Computed values

Task: estimate the r²SCAN with HSE06 band edges result for a sodium antisite on the hafnium site (Na_Hf) in NASICON-type NaHf₂(AsO₄)₃ (remark: further charges may be stable).
Answer: acceptor ionization energy (0/-) 1.33 eV, acceptor level (0/-) below Ec 4.86 eV, double acceptor level (-/2-) above Ev 1.95 eV, double acceptor level (-/2-) below Ec 4.25 eV, triple acceptor level (2-/3-) above Ev 2.22 eV and triple acceptor level (2-/3-) below Ec 3.98 eV

Q: What does DD-RSH-CAM give for tin incorporated on the indium sublattice (Sn_In) in rhombohedral CdIn₄P₄Se (R3m, No. 160) (site at 0 0 0.8, multiplicity 3, Wyckoff letter a)?
A: The donor level (+/0) above Ev is 1.34 eV and the donor ionization energy (+/0) is 0.00 eV.

Task: estimate the HSE result for antimony incorporated on the germanium sublattice (Sb_Ge) in tetragonal Li₂CaGeO₄ (I4̄2m, No. 121).
Answer: transition level (+/-) above Ev 4.23 eV and transition level (+/-) below Ec 1.94 eV

Q: What does r²SCAN with HSE06 band edges give for F on S's site in CaCuSF (P4/nmm) (remark: further charges may be stable)?
A: The transition level (+/-) above Ev is 1.35 eV and the transition level (+/-) below Ec is 1.55 eV.

Q: What does r²SCAN with HSE06 band edges give for cobalt incorporated on the indium sublattice (Co_In) in tetragonal Ag₂InBS₄ (I4̄, No. 82)?
A: The acceptor ionization energy (0/-) is 0.83 eV and the acceptor level (0/-) below Ec is 1.32 eV.

Q: What does r²SCAN+rVV10 with HSE06 band edges give for Cl on O's site in C6H7BrO3 (P212121) (site 4a at 0.18 0.53 0.74)?
A: The donor level (+/0) above Ev is 1.04 eV, the donor ionization energy (+/0) is 4.33 eV, the acceptor ionization energy (0/-) is 2.35 eV and the acceptor level (0/-) below Ec is 3.01 eV.

Q: What does HSE give for Hf on Ge's site in α-quartz GeO2 (P3121)?
A: The donor level (+/0) above Ev is 0.19 eV and the donor ionization energy (+/0) is 5.27 eV.

Q: What does HSE give for fluorine incorporated on the oxygen sublattice (F_O) in orthorhombic YBiO₃ (Pnma, No. 62) (crystallographic site 8d, x/a = 0.18, y/b = 0.57, z/c = 0.66)?
A: The transition level (+/-) above Ev is 2.81 eV and the transition level (+/-) below Ec is 1.13 eV.